DFT results

[MACE-MPA-0 (machine-learned potential)] TaNO in C2/m, No. 12: ΔEf = -2.0 eV per atom
[DFT-LDA] Bi2OS2 in C2/m, sheet, 1 layer (remark: doubtful: it includes the strain energy of another functional's geometry): ΔEf = -0.7 eV per atom
[DFT-LDA] Rb₄IrO₄ in C2/m, No. 12 (remark: doubtful: it includes the strain energy of another functional's geometry): ΔEf = -1.5 eV per atom
[r2SCAN meta-GGA] SnPbTi₂O₆ in I4mm, No. 107: ΔEf = -2.5 eV per atom
[MS1] K₄AuCuAs₂ in C2/m, No. 12: ΔEf = -0.5 eV per atom
[MACE-MPA-0 (machine-learned potential)] RuRh₈ in I4/mmm, No. 139: ΔEf = 0.0 eV per atom
[GGA-PBEsol] Mg₆IrZn in I4/mmm, No. 139: ΔEf = -0.1 eV per atom
[DFT-LDA] SrIrCuZn in R3m (remark: doubtful: it includes the strain energy of another functional's geometry): ΔEf = -0.2 eV per atom
[MACE-MPA-0 (machine-learned potential)] MoNi₅ in F4̄3m, No. 216: ΔEf = 0.0 eV per atom
[HSE06 hybrid DFT] MgPdAuZn₅ in C2/m, No. 12: ΔEf = -0.3 eV per atom
[r2SCAN meta-GGA] CaSn₃Se₄ in Pm3̄m, No. 221: ΔEf = -0.9 eV per atom
[GGA-PBEsol] Ta₃TiC₂Sn₂ in P3m1, No. 156: ΔEf = -0.5 eV per atom
[r2SCAN meta-GGA] RhIn₃ in Pnma, No. 62: ΔEf = -0.4 eV per atom
[DFT-LDA] HfNb₂C₃ in P3̄m1, No. 164 (remark: doubtful: it includes the strain energy of another functional's geometry): ΔEf = -0.8 eV per atom
[BEEF-vdW] Ir₂Rh₂Zn₂AlIn in P4̄2m, No. 111: ΔEf = -0.5 eV per atom
[GGA-PBEsol] YLuCl₅F in I4mm, No. 107: ΔEf = -2.5 eV per atom
[vdW-DF-cx] SrIrO3 in P63mc (remark: doubtful: it includes the strain energy of another functional's geometry): ΔEf = -1.8 eV per atom
[vdW-DF3-opt2] Ti₄Rh₄AsP₃ in P4̄3m, No. 215: ΔEf = -1.0 eV per atom
[r2SCAN meta-GGA] HAlSeO₅ in C2/c, No. 15: ΔEf = -1.6 eV per atom
[GGA-PBEsol] Rb2KCu3P2 in R-3m: ΔEf = -0.3 eV per atom
[GGA-PBEsol] Ba₃SrAu₄Sn₄ in C2/m, No. 12: ΔEf = -0.7 eV per atom
[DFT-LDA] MgZr₃ in Pmmn, No. 59: ΔEf = 0.0 eV per atom
[MACE-MPA-0 (machine-learned potential)] Cr8Co in I4/mmm: ΔEf = 0.1 eV per atom
[DFT-LDA] Ca₅Mg₄Al in P4/mmm, No. 123 (remark: doubtful: it includes the strain energy of another functional's geometry): ΔEf = -0.1 eV per atom
[optPBE-vdW] Hf₂Zr₂TaNb₃Sn₄ in C2, No. 5: ΔEf = -0.3 eV per atom
[r2SCAN meta-GGA] PdPt₃Si₈ in C2/m, No. 12: ΔEf = -0.4 eV per atom
[MS0] SrIn2Bi in Pmmn (remark: doubtful: it includes the strain energy of another functional's geometry): ΔEf = -0.4 eV per atom
[r2SCAN meta-GGA] Ba₂Zn in I4/mcm, No. 140: ΔEf = -0.1 eV per atom
[r2SCAN+SOC] Sc₃Ir₂Zn in P4/mmm, No. 123 (remark: doubtful: it includes the strain energy of another functional's geometry): ΔEf = -0.9 eV per atom
[GGA-PBEsol] CaPdP in Pmc21: ΔEf = -1.1 eV per atom
[vdW-DF3-opt2] Ti2Nb2C3N in R-3m (remark: doubtful: it includes the strain energy of another functional's geometry): ΔEf = -1.1 eV per atom
[HSE06 hybrid DFT] Mo2Ru3Co2 in P3m1 (remark: doubtful): ΔEf = 0.1 eV per atom